As<sub>2</sub>Cr in P6<sub>3</sub>/mmc, no. 194 was studied in PET-OMat-S (machine-learned potential), where its Voigt–Reuss–Hill shear modulus equals 30.76 GPa, its Hill-averaged Young's modulus equals 82.86 GPa, its elastic modulus C<sub>11</sub> equals 96.11 GPa, its elastic modulus C<sub>12</sub> equals 64.89 GPa, its elastic modulus C<sub>13</sub> equals 74.93 GPa and its elastic modulus C<sub>33</sub> equals 278.5 GPa.